V_O near the a-ZrO2/a-Al2O3 interface, interface 1, depth 1.9 Å into a-Al2O3, 3 aluminum neighbors | HISS (remark: one site in one model; a metastable level in HSE06; includes a wider rearrangement of the stack; not converged with the cell's size; the same calculation in HSE06 missed its lab check) | (+1/0) charge transition level above the VBM of amorphous ZrO2: 3.60 eV
ordered Hf0.5Zr0.5O2 [Pc, #7], Sc–Ta defect pair (Sc(Hf)–Ta(Hf)), polar orthorhombic phase, Hf and Zr in alternate (001) planes, charge -1, spin 1/2, about C1 symmetry, nucleus: Ta with 7 O at 2.04 to 2.28 Å, part of the defect and with the most spin | HSE06 (remark: transition-metal guests' couplings missed their lab check; much of the isotropic part may be the PAW potential's error; the PAW potential made test molecules' isotropic parts too large; the orbital term is left out, and may be large; the isotropic part lacks core polarization; in a test radical the isotropic part was over 25% off the all-electron value) | A(¹⁸¹Ta) principal component (smallest in magnitude): -359 MHz | A(¹⁸¹Ta) principal component (intermediate in magnitude): -421 MHz | principal ¹⁸¹Ta hyperfine coupling constant (largest in magnitude): -617 MHz
fluorinated wurtzite ZnO(10-10), with 11.9 F per nm², surface Zn atom (bonded to 2 O and 3 F; 2.5 Å below the adsorbate-free surface's top heavy atom) beside reacted InMe3 (split into C2H6In (on F and O) and CH3 (on Zn)), coverage 0.75 per nm² | PBEsol ΔSCF on r2SCAN+rVV10 geometries (remark: its lab check passed, but had no case like this; the surface is metastable, as it has a lower form; other products may be lower) | XPS chemical shift of Zn 2p3/2 from the substrate component: 0.44 eV
m-zirconia, Ge–vacancy defect pair (Ge(Zr)–V(O)), charge +1, spin 1/2, on the O site with 3 Zr at a mean 2.09 Å, about C1 symmetry, nucleus: O with 3 Zr at 2.10 to 2.20 Å, 2.45 Å from the atom with the most spin | r2SCAN on HSE06 geometries (remark: this charge is never the stable one; in a test radical the isotropic part was over 25% off the all-electron value) | isotropic hyperfine interaction with the oxygen-17 nucleus: -25.1 MHz | anisotropic part b of the ¹⁷O hyperfine interaction (A∥ = a_iso + 2b): -6.39 MHz
aqueous-phase Si–N bond cleavage of Si(SiH3)3–NHSiH3 (Si-rich nitride cluster) by HF2⁻ ion, 3 extra explicit H2O, [etchant] = 1 M, associative pathway | B3LYP-D4/C-PCM (remark: this method missed its lab check; ωB97M-V's Si-N barriers are far below those from measured etch rates) | increase in Gibbs energy at 25 °C across the pair of points setting the barrier in ωB97M-V: 59.5 kJ/mol
bare Ni(111), ordered monolayer of the thiol C10H5F17S (R-SH → RS* + ½ H2, R = 1H,1H,2H,2H-perfluorodecyl), 2.4 molecules per nm², 1 per cell | optB88-vdW on rev-vdW-DF2 geometries (remark: not checked against measurements; noisy by about 0.05 eV) | bare-surface work function Φ0: 5.39 eV
A-type lanthanum oxide, substitutional Y impurity at the La site, charge -1, spin 1/2, about Cs symmetry, nucleus: La with 7 O at 2.31 to 2.76 Å, 3.95 Å from the atom with the most spin, mean of 2 alike | DD-PBE0 on HSE06 geometries (remark: hardly checked against measurements for such a metal; the defect's images may have set the spin's place; the orbital term is left out, and may be large; the isotropic part lacks core polarization) | ¹³⁹La isotropic hyperfine coupling constant: 15.8 MHz | anisotropic ¹³⁹La hyperfine coupling constant b (A∥ = a + 2b): 0.32 MHz
baddeleyite-type hafnium oxide, Si–W defect pair (Si(Hf)–W(Hf)), charge -1, spin 1/2, about C1 symmetry, nucleus: O with 1 Si at 1.68 Å and 2 Hf at 2.10 to 2.18 Å, 3.75 Å from the atom with the most spin | PBEsol on HSE06 geometries (remark: may be spin-contaminated) | isotropic hyperfine interaction with the oxygen-17 nucleus: 39.1 MHz | anisotropic part b of the ¹⁷O hyperfine interaction (A∥ = a_iso + 2b): 8.18 MHz | ¹⁷O quadrupole coupling constant: -2.66 MHz | net spin within the atom's Voronoi cell: -0.047 electrons